At the rVV10 level, a nanosheet of Hf2TaSn2Se10 (space group C2/m) (2 monolayers) (remark: doubtful: the cells may differ in a second way, such as a distortion that only some of them made, so their differences needn't come from the stated change) shows a DOS within ~0.2 eV of EF of 0.141 states/eV per atom.
According to PBEsol, the (10-11) surface of ScCo6Ge4Si2 (space group P6/mmm) (7.4 Å film) has a DOS within ~0.2 eV of EF of 0.846 states/eV per atom.